r2SCAN+rVV10 run on MgAu(111) on a RuS2(100) substrate (remark: this method failed a lab check: work of separation) finished: work of separation per unit area = 1.40 J/m^2
r2SCAN+rVV10 run on Hf(0001) on BeO(10−10) (wurtzite structure) (remark: this method failed a lab check: a work of adhesion's change between two substrates) finished: interface separation energy = 1.21 J/m^2, W_adh (upper limit 2 × metal surface energy) = 1.21 J/m^2, wetting angle = 116 °
r2SCAN+rVV10 run on CdTe(110) on a RuGe(110) substrate finished: work of separation per unit area = 1.41 J/m^2, smallest cross-interface atomic separation = 2.69 angstrom, interface dipole Δ = -0.71 eV
r2SCAN+rVV10 run on P63/mmc VP(10-10) on Fm-3m Li3Sb(110) (remark: this method failed a lab check: work of separation) finished: work of separation per unit area = 1.06 J/m^2
r2SCAN+rVV10 run on Im-3m Li(111) on P-3m1 MgO2H2(0001) (remark: this method failed a lab check: work of separation) finished: work of separation per unit area = 0.57 J/m^2
r2SCAN+rVV10 run on TiAl(101) on Ga-terminated Ti2GaC(0001) (211 MAX structure) finished: interface separation energy = 3.29 J/m^2, W_adh (upper limit 2 × metal surface energy) = 3.29 J/m^2, wetting angle = 53 °, interlayer distance at the interface = 2.26 angstrom
r2SCAN+rVV10 run on PdSi(111) on a Th3Sb4(110) substrate (remark: this method failed a lab check: work of separation) finished: work of separation per unit area = 1.90 J/m^2
r2SCAN+rVV10 run on Ag3Sn(100) on a GdScO3(001) substrate (remark: this method failed a lab check: work of separation) finished: work of separation per unit area = 0.95 J/m^2